DFT results

Formula & Space group & Case & Theory & Remark & IP [eV] & observed \\
\hline
(100) AlBN$_2$ surface & P-4m2 & thickness t = 12.6 Å & vdW-DF3-opt2 & - & 5.85 & - \\
MgGeO3 & - & (110) film, about 8 Å thick, with S for the outermost O & PBEsol+D3 & - & 5.92 & - \\
(11-20) NaCd$_4$P$_3$ surface & R-3m & thickness t = 4.3 Å & sX-LDA & - & 3.87 & - \\
LiAuH2 & R-3m & (11-20) surface, 11.0 Å film & HSE12 & - & 5.38 & - \\
Hg3S2Te & Cc & (010) surface, 6.5 Å film & HSE06 & - & 5.80 & - \\
RhSbSe$_4$ & - & sheet & HSE06 & - & 6.19 & - \\
(010) InGa$_2$BAs$_4$ surface & Cm & thickness t = 3.9 Å & r2SCAN & - & 5.52 & - \\
(110) CuBiSF$_2$ surface & Cmcm & thickness t = 14.7 Å & HSE06 & - & 6.43 & - \\
nickel chloride & P6$_3$mc & sheet, 3 layers thick & LDA & - & 6.29 & - \\
Bi2SSe2 & R3m & sheet, 2 layers & rVV10 & doubtful & 6.32 & - \\
zirconium tetrafluoride & Ccce & sheet, 3 layers thick & HSE06+D3 & - & 11.52 & - \\
(100) In$_2$Ga$_3$PAs$_4$ surface & Imm2 & thickness t = 8.2 Å & r2SCAN & - & 5.21 & - \\
(11-20) K$_2$CuIrH$_6$ surface & P-3m1 & thickness t = 8.4 Å & r2SCAN & - & 3.40 & - \\
Pb2Sn4S3Se3 & P2/m & (110) surface, 7.2 Å film & HSEsol & - & 5.22 & - \\
(100) VMoTaO$_6$ surface & P-42$_1$m & thickness t = 7.1 Å & HSE06 & - & 6.20 & - \\
(110) SnGe$_2$Se$_2$Te surface & Cmc2$_1$ & thickness t = 11.4 Å & N12-SX & - & 4.55 & - \\
(110) calcium silicon nitride surface & I-42d & thickness t = 5.5 Å & LDA & - & 4.16 & - \\
Ge6TeSe5 & Cm & (010) surface, 5.9 Å film & rev-vdW-DF2 & - & 5.34 & - \\
(010) IrPTe surface & Pca2$_1$ & thickness t = 6.1 Å & PBEsol & - & 5.07 & - \\
(010) Cu$_2$HfS$_3$ surface & P2$_1$/m & thickness t = 9.1 Å & HISS & - & 6.03 & - \\
(100) gallium arsenide surface & P4$_2$/mnm & thickness t = 17.3 Å & HSE06 & - & 5.46 & GaAs (F-43m): ionisation energy = 5.66 eV (single crystal, (100) face, S-passivated surface, not clean, UPS) \\
Al5P2Sb3 & R3m & (11-20) surface, 4.2 Å film & r2SCAN & - & 5.73 & - \\
(001) PbAl$_2$TiO$_6$ surface & C2/c & thickness t = 11.1 Å & r2SCAN+rVV10 & - & 6.28 & - \\
(100) KAg$_2$VO$_4$ surface & I-42m & thickness t = 5.8 Å & HISS & - & 6.36 & - \\
P & - & sheet & PBEsol & - & 4.94 & - \\
(110) Sc$_2$CrF$_8$ surface & C2/m & thickness t = 15.3 Å & HSE06 & - & 7.29 & - \\
CdSn$_2$S$_3$ & Imm2 & sheet, 2 layers thick & HSE06 & - & 4.64 & - \\
(100) CdZn$_3$O$_4$ surface & I-42m & thickness t = 9.4 Å & HSE06 & - & 7.18 & - \\
(010) tellurium surface & P2$_1$2$_1$2$_1$ & thickness t = 12.7 Å & PBEsol & - & 4.58 & Te (P3121): ionisation energy = 4.9 eV (photoemission threshold) \\
(001) CsAuSe$_2$S surface & C2/c & thickness t = 14.1 Å & optB88-vdW & - & 5.03 & - \\
Ga6Te2Se3S & Cm & sheet, 2 layers & LDA & doubtful & 5.71 & - \\
CsNaHgF6 & P312 & (11-20) surface, 11.8 Å film & r2SCAN & - & 7.95 & - \\